r2SCAN+rVV10 predicts that monoclinic cesium magnesium plutonium sulfide Cs₂MgPu₂S₆ (C2/m, No. 12) has a formation energy from the elements of -1.72 eV atom⁻¹.
r2SCAN+rVV10 predicts that cubic francium lithium yttrium iodide Fr₂LiYI₆ (Fm3̄m, No. 225) has a formation energy from the elements of -1.66 eV atom⁻¹.
r2SCAN meta-GGA gives tetragonal intermetallic PdPtAgGa (P4mm, No. 99) a formation energy from the elements of -0.44 eV atom⁻¹.
r2SCAN meta-GGA predicts that monoclinic intermetallic La₂YNi₄Ga₂ (C2/m, No. 12) has a formation energy from the elements of -0.49 eV atom⁻¹.
r2SCAN+rVV10 gives C14H12Br2HgN2O4 (C2/c) a formation energy from the elements of -0.26 eV atom⁻¹.
r2SCAN meta-GGA gives trigonal silver manganese iridium oxide AgMnIrO₆ (P3̄1c, No. 163) a formation energy from the elements of -0.99 eV atom⁻¹.
r2SCAN meta-GGA predicts that monoclinic intermetallic Ca₂RhGa₆ (C2/m, No. 12) has a formation energy from the elements of -0.54 eV atom⁻¹.
r2SCAN+U predicts that tetragonal CuSmCaO₃Cl (P4/nmm, No. 129) has a formation energy from the elements of -2.67 eV atom⁻¹.
r2SCAN meta-GGA predicts that Sm3HoO6 (R-3) has a formation energy from the elements of -3.78 eV atom⁻¹.
r2SCAN+U gives trigonal barium indium molybdenum fluoride BaInMoF₆ (P3̄, No. 147) a formation energy from the elements of -3.00 eV atom⁻¹.
r2SCAN meta-GGA predicts that Ti3NbFe8 (R3m) has a formation energy from the elements of -0.17 eV atom⁻¹.
r2SCAN+rVV10 predicts that monoclinic GeTa₂Te₄ (P2₁/c, No. 14) has a formation energy from the elements of -0.43 eV atom⁻¹.